DFT-LDA gives monoclinic Al2Ag2SSe3 (space group #5) a hole eff. mass (directional harmonic avg.) of 0.387 m_0. r²SCAN predicts that triclinic AlGaZnSO3 (space group #1) (remark: doubtful) has a hole eff. mass (directional harmonic avg.) of 1.808 m_0. r²SCAN gives orthorhombic Cd3MgTe2S2 (space group #42) a hole eff. mass (directional harmonic avg.) of 0.350 m_0, a maximum phonon frequency at Γ (simulation cell) of 316.4 1/cm and a mixing enthalpy with respect to I-42m MgCd3Te4 and I-42m MgCd3S4 of 41.02 meV/atom. optB88-vdW gives hexagonal AgCN (silver cyanide) (space group #183) (remark: doubtful: it relaxed to a cell whose proportions differ from the given one's by over 8%) a hole eff. mass (directional harmonic avg.) of 1.388 m_0, a C11 of 22.00 GPa, a C12 of 7.25 GPa, a C13 of 3.95 GPa and a C33 of 458.8 GPa. TASK gives rhombohedral ZnMg4S4Se (space group #160) a hole eff. mass (directional harmonic avg.) of 0.520 m_0. r²SCAN+rVV10 gives monoclinic SnHfZn2Mg2O8 (space group #12) a hole eff. mass (directional harmonic avg.) of 1.138 m_0. r²SCAN gives triclinic Ga2MgSeSTe2 (space group #1) a hole eff. mass (directional harmonic avg.) of 0.371 m_0, a maximum phonon frequency at Γ (simulation cell) of 324.4 1/cm and a mixing enthalpy with respect to C2 MgGa2S2Te2 and C2 MgGa2Se2Te2 of 0.711 meV/atom. HLE17 predicts that tetragonal AlGaSc2N4 (space group #123) has a hole eff. mass (directional harmonic avg.) of 0.313 m_0. TASK predicts that tetragonal BaLi2GeO4 (space group #121) (remark: doubtful) has a hole eff. mass (directional harmonic avg.) of 1.248 m_0. mBJ predicts that monoclinic Al2Cs2N2S (space group #12) (remark: doubtful) has a hole eff. mass (directional harmonic avg.) of 1.106 m_0. r²SCAN predicts that orthorhombic HfCu2BaS4 (space group #23) has a hole eff. mass (directional harmonic avg.) of 0.638 m_0. EV93 predicts that monoclinic LaBaBS4 (space group #12) (remark: doubtful) has a hole eff. mass (directional harmonic avg.) of 1.069 m_0. PBEsol+SOC gives Gd3Sc3TeO12 (space group R3) (remark: doubtful) a hole eff. mass (directional harmonic avg.) of 2.636 m_0. BEEF-vdW gives HfSn2S5Se (space group P3m1) (remark: doubtful: it relaxed to a cell whose proportions differ from the given one's by over 8%) a hole eff. mass (directional harmonic avg.) of 0.335 m_0. GAM gives rhombohedral Sn3TiS8 (space group #166) (remark: doubtful) a hole eff. mass (directional harmonic avg.) of 1.734 m_0. SOGGA gives monoclinic PbNb2O6 (lead metaniobate) (space group #12) a hole eff. mass (directional harmonic avg.) of 0.708 m_0. r²SCAN predicts that cubic KPN2 (space group #227) (remark: doubtful) has a hole eff. mass (directional harmonic avg.) of 0.706 m_0. GGA-PBEsol gives rhombohedral Cd3Mg2S4Te (space group #160) a hole eff. mass (directional harmonic avg.) of 0.399 m_0. r²SCAN predicts that rhombohedral SrAg2GeCl6 (space group #146) (remark: doubtful) has a hole eff. mass (directional harmonic avg.) of 1.944 m_0. DFT-LDA gives trigonal NaRbTeBr6 (space group #149) (remark: doubtful: it relaxed to a cell whose proportions differ from the given one's by over 8%) a hole eff. mass (directional harmonic avg.) of 3.050 m_0. v2-sregTM predicts that HfPdGe (space group F-43m) has a hole eff. mass (directional harmonic avg.) of 0.440 m_0. LDA+U predicts that triclinic CdZnMgSe3 (space group #1) has a hole eff. mass (directional harmonic avg.) of 0.295 m_0. EV93 predicts that monoclinic Al3Sc3P2O6 (space group #12) has a hole eff. mass (directional harmonic avg.) of 0.597 m_0. r²SCAN+SOC predicts that tetragonal Cs4H3F (space group #139) has a hole eff. mass (directional harmonic avg.) of 0.714 m_0. r²SCAN gives Sr9PN5 (space group Cm) (remark: doubtful) a hole eff. mass (directional harmonic avg.) of 1.245 m_0. PBEsol+SOC gives trigonal Al3P2As (space group #156) a hole eff. mass (directional harmonic avg.) of 0.323 m_0. r²SCAN gives BaSr3Mg2Sb4 (space group Cm) a hole eff. mass (directional harmonic avg.) of 0.393 m_0. r²SCAN gives LuSi2NbO8 (space group I-4) a hole eff. mass (directional harmonic avg.) of 1.608 m_0. DFT-LDA predicts that NaCaAsO4 (space group I-4) has a hole eff. mass (directional harmonic avg.) of 8.063 m_0. rSCAN gives trigonal ScLiTe2 (space group #164) a hole eff. mass (directional harmonic avg.) of 0.289 m_0. r²SCAN+D3(BJ) gives orthorhombic Li2Na2Cs4TeSe3 (space group #42) a hole eff. mass (directional harmonic avg.) of 1.038 m_0. WC gives orthorhombic SrBa2O3 (space group #71) (remark: doubtful) a hole eff. mass (directional harmonic avg.) of 0.894 m_0.